gas-phase dissociative electron attachment e⁻ + Ru(PhEt)(chd) → Ru(chd)⁻ + PhEt, PhEt: ethylbenzene, chd: 1,3-cyclohexadiene by B2GP-PLYP-D3(BJ)//ωB97X-D3(BJ) (remark: not checked against measurements) => reaction threshold energy from thermochemistry at 0 K 3.25 eV
gas-phase dissociative ionization e⁻ + WF6(SMe2) → WF6⁺ + Me2S + 2 e⁻ by PBE0-D3(BJ)//ωB97X-D3(BJ) (remark: not checked against measurements) => reaction threshold energy from thermochemistry at 0 K 13.87 eV
the gas-phase ion-pair formation e⁻ + GaMe2(PH3) → GaMe2⁻ + PH3⁺ + e⁻ by PBE0-D3(BJ)//ωB97X-D3(BJ) (remark: not checked against measurements) => reaction threshold energy from thermochemistry at 0 K 9.20 eV
gas-phase dissociative electron attachment e⁻ + AlMe2(SiH3) → AlMe2 + SiH3⁻ by B2GP-PLYP-D3(BJ)//ωB97X-D3(BJ) (remark: not checked against measurements) => reaction threshold energy from thermochemistry at 0 K 1.72 eV
gas-phase dissociative electron attachment e⁻ + GeMe2Cl2 → GeMe2Cl⁻ + Cl by ωB97M-V//ωB97X-D3(BJ) (remark: not checked against measurements) => reaction threshold energy from thermochemistry at 0 K 2.23 eV
dissociative ionization of gaseous AlH3(AsH3) to AlH3⁺ + AsH3 + 2e⁻ by electron impact by CCSD(T)//ωB97X-D3(BJ) (remark: not checked against measurements) => reaction threshold energy from thermochemistry at 0 K 10.88 eV
the gas-phase dissociative electron attachment e⁻ + SnMe3(Me-amd) → SnMe2(Me-amd) + CH3⁻, Me-amd: N,N'-dimethylacetamidinato by ωB97M-V//ωB97X-D3(BJ) (remark: not checked against measurements) => reaction threshold energy from thermochemistry at 0 K 2.86 eV
the gas-phase dissociative ionization e⁻ + MoCp2Me → MoCpMe + Cp⁺ + 2 e⁻ by ωB97M-V//ωB97X-D3(BJ) (remark: not checked against measurements) => reaction threshold energy from thermochemistry at 0 K 12.51 eV
reaction MoS2(g) + e⁻ → MoS⁺(g) + S⁻(g) + e⁻ by PBE0-D3(BJ)//ωB97X-D3(BJ) (remark: not checked against measurements) => reaction threshold energy from thermochemistry at 0 K 9.89 eV
the gas-phase dissociative electron attachment e⁻ + SiF2(OMe) → SiF(OMe) + F⁻ by PBE0-D3(BJ)//ωB97X-D3(BJ) (remark: not checked against measurements) => reaction threshold energy from thermochemistry at 0 K 1.27 eV
gas-phase ion-pair formation e⁻ + Mo(NtBu)2Br2 → Mo(NtBu)Br2⁻ + NtBu⁺ (rearranged) + e⁻ by r2SCAN-D4//ωB97X-D3(BJ) (remark: not checked against measurements; the double hybrid and the other functionals disagree; a ground state's spin is unsure) => reaction threshold energy from thermochemistry at 0 K 8.83 eV
the gas-phase dissociative ionization e⁻ + CH3CHFCH3 → iPr + F⁺ + 2 e⁻, parent molecule: 2-fluoropropane by ωB97M-V//ωB97X-D3(BJ) => reaction threshold energy from thermochemistry at 0 K 22.34 eV
reaction SnH2(CF3)(g) + e⁻ → SnH(CF3)⁺(g) + H⁻(g) + e⁻ by PBE0-D3(BJ)//ωB97X-D3(BJ) (remark: not checked against measurements) => reaction threshold energy from thermochemistry at 0 K 10.14 eV
gas-phase dissociative electron attachment e⁻ + Hhfac → CF3C(O)CHC(CF2)OH + F⁻, parent molecule: hexafluoroacetylacetone (enol) by ωB97M-V//ωB97X-D3(BJ) (remark: not checked against measurements) => reaction threshold energy from thermochemistry at 0 K 1.48 eV
the gas-phase dissociative ionization e⁻ + CFBr2 → CFBr + Br⁺ + 2 e⁻ by r2SCAN-D4//ωB97X-D3(BJ) (remark: not checked against measurements) => reaction threshold energy from thermochemistry at 0 K 14.01 eV
gas-phase dissociative ionization e⁻ + AlMe2(NMe3) → AlMe(NMe3) + CH3⁺ + 2 e⁻ by PBE0-D3(BJ)//ωB97X-D3(BJ) (remark: not checked against measurements) => reaction threshold energy from thermochemistry at 0 K 12.38 eV
reaction BFCl(g) + e⁻ → BF⁺(g) + Cl⁻(g) + e⁻ by PBE0-D3(BJ)//ωB97X-D3(BJ) (remark: not checked against measurements) => reaction threshold energy from thermochemistry at 0 K 10.48 eV
the gas-phase ion-pair formation e⁻ + AsF4 → AsF3⁺ + F⁻ + e⁻ by ωB97M-V//ωB97X-D3(BJ) (remark: not checked against measurements) => reaction threshold energy from thermochemistry at 0 K 10.42 eV
gas-phase EI fragmentation CCl2I + e⁻ → [CCl2]⁺ + I + 2e⁻ by ωB97M-V//ωB97X-D3(BJ) (remark: not checked against measurements) => reaction threshold energy from thermochemistry at 0 K 10.67 eV
gas-phase ion-pair formation e⁻ + SiMe2(OSiH3) → SiMe2⁺ + SiH3O⁻ + e⁻ by r2SCAN-D4//ωB97X-D3(BJ) (remark: not checked against measurements) => reaction threshold energy from thermochemistry at 0 K 9.06 eV
the gas-phase dissociative ionization e⁻ + Co(allyl)(CO)3 → Co(allyl)(CO)2 + CO⁺ + 2 e⁻ by r2SCAN-D4//ωB97X-D3(BJ) (remark: not checked against measurements) => reaction threshold energy from thermochemistry at 0 K 15.18 eV
gas-phase dissociative ionization e⁻ + BF3(OMe2) → BF2(OMe2) + F⁺ + 2 e⁻ by r2SCAN-D4//ωB97X-D3(BJ) (remark: not checked against measurements) => reaction threshold energy from thermochemistry at 0 K 24.74 eV
Cl atom loss from gaseous ZnCl(O2CH) upon electron attachment, with rearrangement of the Zn(O2CH)⁻ fragment by ωB97M-V//ωB97X-D3(BJ) (remark: not checked against measurements) => reaction threshold energy from thermochemistry at 0 K 2.45 eV
reaction Mo(O)H(g) + e⁻ → MoH⁺(g) + O⁻(g) + e⁻ by B2GP-PLYP-D3(BJ)//ωB97X-D3(BJ) (remark: not checked against measurements) => reaction threshold energy from thermochemistry at 0 K 12.25 eV